First-principles data

Calculations on Li3NpSb2Se6 (C2/m) with DFT (r2SCAN) yield a density-of-states mass of conduction electrons of 1.4 m₀, a Nc at 300 K of 4.1e+19 cm^-3, an energy separation to the next conduction band of the same spin of 0.08 eV, an effective mass of holes of 14 m₀, a hole density-of-states effective mass of 11 m₀ and a valence band effective density of states Nv at 300 K of 8.8e+20 cm^-3.
Calculations on Ti2OF5 (P3_221) with r2SCAN+U yield a density-of-states mass of conduction electrons of 1.3 m₀, a Nc at 300 K of 3.9e+19 cm^-3, an energy separation to the next conduction band of the same spin of 0.00 eV, a separation between the spin-up and spin-down conduction band minima of 0.45 eV, an effective mass of holes of 4.6 m₀ and a hole density-of-states effective mass of 5.5 m₀.
Calculations on NaSr4Sb3O12 (P2_1/c) with DFT (r2SCAN) yield a density-of-states mass of conduction electrons of 0.49 m₀, a Nc at 300 K of 8.7e+18 cm^-3, an energy of the next conduction band above the lowest one of 1.57 eV, an effective mass of holes of 3.3 m₀, a hole density-of-states effective mass of 3.5 m₀ and a valence band effective density of states Nv at 300 K of 1.7e+20 cm^-3.
Calculations on Sr2AuSb (Fm-3m) with r2SCAN+rVV10 yield a density-of-states mass of conduction electrons of 1.2 m₀, a Nc at 300 K of 3.5e+19 cm^-3, an energy of the next conduction band above the lowest one of 0.88 eV, an effective mass of holes of 0.19 m₀, a hole density-of-states effective mass of 0.98 m₀ and a valence band effective density of states Nv at 300 K of 2.4e+19 cm^-3.
Calculations on Ni3TiSb2(PO4)6 (R3) with r2SCAN+U yield a density-of-states mass of conduction electrons of 1.3 m₀, a Nc at 300 K of 3.6e+19 cm^-3, an energy separation to the next conduction band of the same spin of 1.33 eV, a separation between the spin-up and spin-down conduction band minima of 0.04 eV, an effective mass of holes of 14 m₀ and a hole density-of-states effective mass of 12 m₀.
Calculations on Rb2NaPBr6 (Fm-3m) with r2SCAN+rVV10 yield a density-of-states mass of conduction electrons of 1.1 m₀, a Nc at 300 K of 2.7e+19 cm^-3, an energy of the next conduction band above the lowest one of 1.15 eV, an effective mass of holes of 2.0 m₀, a hole density-of-states effective mass of 7.3 m₀ and a valence band effective density of states Nv at 300 K of 4.9e+20 cm^-3.
Calculations on K4U3PuO12 (Im-3m) with r2SCAN+U yield a density-of-states mass of conduction electrons of 25 m₀, a Nc at 300 K of 3.1e+21 cm^-3, an energy separation to the next conduction band of the same spin of 0.40 eV, a hole density-of-states effective mass of 48 m₀, a valence band effective density of states Nv at 300 K of 8.2e+21 cm^-3 and a splitting between the top valence band and the next same-spin band of 0.00 eV.
Calculations on C14H13NO (Pc) with r2SCAN+rVV10 yield a density-of-states mass of conduction electrons of 2.3 m₀, a Nc at 300 K of 8.6e+19 cm^-3, an energy of the next conduction band above the lowest one of 0.10 eV, an effective mass of holes of 9.2 m₀, a hole density-of-states effective mass of 9.2 m₀ and a valence band effective density of states Nv at 300 K of 7e+20 cm^-3.